| Crystal | Space group | Method | net magnetic moment μ [μB per atom] |
|---|---|---|---|
| ZnIrNbMg | F4̄3m | r2SCAN | 0.0 |
| Sn₂CaP₂ | R3̄m | r2SCAN | 0.0 |